First-principles data

| Compound | Space group | Theory | Electronic part of the relative permittivity at the r²SCAN level | measured |
|---|---|---|---|---|
| Ga2MgGeN4 | Pmn21, no. 31 | DFT (r2SCAN) | 5.04 | - |
| Cu2HgSiTe3S | Cm | DFT (r2SCAN) | 12.22 | - |
| Ca2Zn2P3 | C2/m | DFT (r2SCAN) | 10.02 | - |
| NbAgRb2S4 | Fddd, no. 70 | DFT (r2SCAN) | 3.86 | - |
| AgAl5Te8 | P-42m | DFT (r2SCAN) | 7.33 | - |
| potassium bismuth tungstate (KBiW2O8) | C2/c, no. 15 | DFT (r2SCAN) | 4.81 | - |
| strontium tellurate (SrTeO4) | Pbcn, no. 60 | DFT (r2SCAN) | 3.12 | - |
| K2ZnGeS4 | I-4 | DFT (r2SCAN) | 4.32 | - |
| Ba2Cu2S3 | C2/m | DFT (r2SCAN) | 6.09 | - |
| AlAg2BS4 | I-4, no. 82 | DFT (r2SCAN) | 6.09 | - |
| Al2C3N6 | R-3c, no. 167 | DFT (r2SCAN) | 3.58 | - |
| diindium triselenide (In2Se3) | P-3m1, no. 164 | DFT (r2SCAN) | 8.85 | In2Se3 (phase not stated): electronic permittivity = 9.53 |
| 10H-zinc sulphide | P63mc, no. 186 | DFT (r2SCAN) | 5.42 | ZnS (zincblende, F-43m): electronic permittivity = 5 |
| monoclinic magnesium tungsten oxide | - | DFT (r2SCAN) | 4.06 | - |
| GaCd2AgS4 | Pmn21, no. 31 | DFT (r2SCAN) | 5.72 | - |
| Hf3Ba2O8 | C2/m, no. 12 | DFT (r2SCAN) | 3.63 | - |